orthorhombic Al6Co5 (space group Immm); PET-OMat-S (machine-learned potential); bulk modulus 156 GPa
tetragonal InFe5Mn2 (space group I4/mmm), same cell size and shape as Mn2Fe5Al; PBEsol; bulk modulus 284 GPa
orthorhombic PtLaGeSi (space group Cmcm); PBEsol; bulk modulus 118 GPa
ZrRhAl (space group P-62m); PBEsol; bulk modulus 161 GPa